{"formula": "MgYNi₂Si₂", "sg": "P-3m1", "case": "(10-10) face, 13.9 Å film", "xc": "r2SCAN", "D(E) averaged from about 0.2 eV below to about 0.2 eV above EF [states/eV per atom]": 0.559}
{"formula": "ZrMo₃S₇Te", "sg": "P3m1", "case": "neutral vacancy on the molybdenum sublattice (V_Mo) (site 3 of 3), 36-atom cell, from the pure elements", "xc": "rev-vdW-DF2", "formation energy [eV]": 5.97}
{"formula": "PtPd₆Cu", "sg": "P4/mmm", "case": "neutral vacancy on the copper sublattice (V_Cu), 32-atom cell, from the pure elements", "xc": "PET-OMAD-S (machine-learned potential)", "formation energy [eV]": 1.57}
{"formula": "Mg₅Sc₄", "sg": "I4/mmm", "case": "magnesium-site indium (In_Mg) (next to 8 Mg and 4 Sc), 5% In", "xc": "MN12-SX", "D(E) averaged from about 0.4 eV below to about 0.4 eV above EF [states/eV per atom]": 0.764}
{"formula": "H-type La2Si2O7", "sg": "P-1", "case": "In substituting for La (site 1 of 4), 1 in 8", "xc": "LDA", "remark": "doubtful: it includes the strain energy of another functional's geometry", "ΔE_sub [eV]": 6.56}
{"formula": "Rh₆CuAg₇", "sg": "Amm2", "xc": "r2SCAN", "net magnetic moment μ [μB per atom]": 0.08}
{"formula": "full-Heusler CrCo₂Ge", "case": "neutral vacancy on the germanium sublattice (V_Ge), 32-atom cell", "xc": "PBEsol+DMFT", "highest long-lived on-site d-electron moment in the paramagnetic (PM) phase [Bohr magnetons]": 2.898, "highest instantaneous on-site magnetic moment of the d electrons [Bohr magnetons]": 3.275}
{"formula": "ordered In₀.₇₅Ga₀.₂₅Sb", "sg": "C2", "case": "neutral vacancy on the indium sublattice (V_In) (site 2 of 2), 24-atom cell, from the pure elements", "xc": "r2SCAN", "formation energy [eV]": 0.71}